| Formula | Symmetry | System | Theory | Remark | Result | expt. |
|---|---|---|---|---|---|---|
| GdSnI8O23F | P1 | - | r²SCAN+rVV10 | - | bulk modulus K 36 GPa | - |
| BaLa2GeS2 | P-3m1 | - | DFT-r2SCAN | - | bulk modulus K 56 GPa | - |
| rhombohedral SiO$_2$ | R$\bar{3}$m | (0001) face | DFT-r2SCAN | - | valence band maximum below the vacuum level 8.42 eV | SiO2 (amorphous): ionisation energy = 9.4 eV |
| triclinic Ca$_4$Ni$_3$V(P$_2$O$_7$)$_4$ | P1 | - | r²SCAN+U | - | modulus of elasticity in shear 38 GPa; modulus of elasticity 98 GPa | - |
| tetragonal Sr$_4$Bi$_2$O | I4/mmm | - | SCAN | - | ΔE$_f$ -1.64 eV/atom | - |
| monoclinic Rb$_4$Nb$_9$O$_{16}$ | Cm | - | DFT-r2SCAN | - | crystallographic density D$_x$ 5.81 g/cm3; energy relative to competing phases 30 meV/atom; atomization energy per atom 6.15 eV/atom; D(E$_F$) 0.19 per eV per atom | - |
| hexagonal Sm$_2$IrB$_3$ | P6/mmm | - | DFT-r2SCAN | - | modulus of elasticity in shear 56 GPa; modulus of elasticity 148 GPa | - |
| tetragonal LiSc$_2$I$_2$Br | I4/mmm | - | r²SCAN+rVV10 | - | bulk modulus K 30 GPa | - |
| MgTa2O6 | P321 | - | DFT-r2SCAN | - | ΔE$_f$ -3.11 eV/atom | - |
| cubic Ce$_4$NiSb$_4$ | P$\bar{4}$3m | - | DFT-r2SCAN | - | crystallographic density D$_x$ 6.72 g/cm3; energy relative to competing phases 24 meV/atom; atomization energy per atom 4.65 eV/atom; D(E$_F$) 0.58 per eV per atom | - |
| Ag2GeO3 | Cmc21 | - | DFT-r2SCAN | - | calculated E$_g$ 0.42 eV | Ag2GeO3 (phase not stated): band gap = 1.8 eV |
| monoclinic GdCu$_8$Cd$_3$GaGe$_3$Te$_4$Se$_{12}$ | Pm | - | r²SCAN+rVV10 | - | ΔE$_f$ -0.46 eV/atom | - |
| RaLaTi2O6 | Pm-3m | - | r²SCAN+rVV10 | - | crystallographic density D$_x$ 7.33 g/cm3; atomization energy per atom 6.79 eV/atom; D(E$_F$) 0.281 per eV per atom | - |
| cubic Rb$_2$NaCrF$_6$ | Fm$\bar{3}$m | - | r²SCAN+U | the magnetic order is undecided | net magnetization 0.30 μB/atom | - |
| Li2LaMg12InS16 | P4/mmm | - | DFT-r2SCAN | - | crystallographic density D$_x$ 3.03 g/cm3; atomization energy per atom 4.04 eV/atom | - |
| tetragonal Hg$_2$Cd$_5$Zn$_2$Te$_3$Se$_6$ | I$\bar{4}$m2 | - | r²SCAN+rVV10 | - | crystallographic density D$_x$ 6.22 g/cm3; energy relative to competing phases 30 meV/atom; atomization energy per atom 2.53 eV/atom | - |